Simulation summary

* OH-terminated α-cristobalite SiO2(101) bearing 4.9 single Si–OH groups per square nanometer, Ga atom (bonded to O of the surface) of reacted GaMe (split into GaHO (with OH from the slab, with no bond to the surface) and CH3 (on Si)), at a coverage of 0.61/nm²: r2SCAN ΔSCF on r2SCAN+rVV10 geometries (remark: its lab check passed, but had no case like this; its calibration, in a metal, may not carry over; other products may be lower) core-level Ga 2p3/2 binding energy (from the vacuum level of the adsorbate-free surface, calibrated to one measured line) 1123.98 eV
* amorphous InGaZnO4 with 6.9 OH per nm², surface Ga atom (bonded to 5 O; 4.4 Å below the adsorbate-free surface's top heavy atom) beside intact adsorbed TiCl4, coverage 0.86 per nm²: PBEsol ΔSCF on r2SCAN+rVV10 geometries (remark: its lab check passed, but had no case like this; one small patch, and a learned potential made the glass; the surface is metastable, as it has a lower form; its calibration, in a metal, may not carry over; a bond of the surface opens) core-level Ga 2p3/2 binding energy (from the vacuum level of the adsorbate-free surface, calibrated to one measured line) 1121.88 eV
* GaN(10-10), with one F on each top Ga and one H on each top N: PBEsol ΔSCF on r2SCAN+rVV10 geometries (remark: its lab check passed, but had no case like this; its calibration, in a metal, may not carry over) core-level Ga 2p3/2 binding energy (interior line, about 6 Å deep, from the vacuum level, calibrated to one measured line) 1123.42 eV
* pristine Mo(110), Ga atom (in C2H6Ga; bonded to 2 C, and to 4 Mo of the surface) of the adsorbed product of the step GaMe3 → GaMe2* + Me*, at a coverage of 0.89/nm²: PBEsol ΔSCF on r2SCAN+rVV10 geometries (remark: its lab check passed, but had no case like this; its calibration, in a metal, may not carry over; the product may have lower forms) core-level Ga 2p3/2 binding energy (from the Fermi level, calibrated to one measured line) 1116.04 eV
* clean α-Al2O3(0001) surface, Ga atom (in CH3Ga; bonded to C, and to 3 O of the surface) of reacted GaMe3 (split into CH3Ga (on O) and 2 × CH3 (on Al)), at a coverage of 0.73/nm²: PBEsol ΔSCF on r2SCAN+rVV10 geometries (remark: its lab check passed, but had no case like this; its calibration, in a metal, may not carry over; other products may be lower) core-level Ga 2p3/2 binding energy (from the vacuum level of the adsorbate-free surface, calibrated to one measured line) 1122.76 eV
* clean β-Ga2O3(010) slab, surface Ga atom (bonded to 3 O, and to Cl of the adsorbate; 0.1 Å above the adsorbate-free surface's top heavy atom; one of 2 alike) beside the adsorbed product of the step HfCl4 → HfCl3* + Cl*, at a coverage of 0.73/nm²: r2SCAN ΔSCF on r2SCAN+rVV10 geometries (remark: its lab check passed, but had no case like this; the surface is metastable, as it has a lower form; its calibration, in a metal, may not carry over; the product may have lower forms) core-level Ga 2p3/2 binding energy (from the vacuum level of the adsorbate-free surface, calibrated to one measured line) 1123.28 eV
* gaseous chlorodimethylgallium (GaMe2Cl), Ga atom (bonded to 2 C and Cl), isolated, in vacuum: PBEsol ΔSCF on r2SCAN+rVV10 geometries (remark: its lab check passed, but lacked some of these elements; its calibration, in a metal, may not carry over) core-level Ga 2p3/2 binding energy (from the vacuum level, calibrated to one measured line) 1124.08 eV
* pristine Ir(111), Ga atom (bonded to 3 C) of intact adsorbed GaMe3, at a coverage of 0.98/nm²: PBEsol ΔSCF on r2SCAN+rVV10 geometries (remark: its lab check passed, but had no case like this; its calibration, in a metal, may not carry over; at best metastable, as a reacted form is lower; a charge-transfer final state, so the main line may lie higher) core-level Ga 2p3/2 binding energy (from the Fermi level, calibrated to one measured line) 1116.97 eV